DFT results

| Compound | Space group | System | Functional | Remark | Result | experiment |
|---|---|---|---|---|---|---|
| monoclinic AlBrI₂ | Cm | - | rVV10 | - | calculated largest energy gap near the Fermi level 2.158 eV; calculated gap between the highest occupied and lowest unoccupied levels 2.158 eV | - |
| kesterite Cu₂GeS₄Zn | - | substitutional Ni impurity at the Cu site (Ni_Cu) (site 2 of 2), dopant: Ni, 12.5% | vdW-DF-C09 | doubtful | calculated largest energy gap near the Fermi level 0.447 eV | undoped Cu2GeS4Zn (kesterite, I-4): band gap = 1.85 eV (direct) |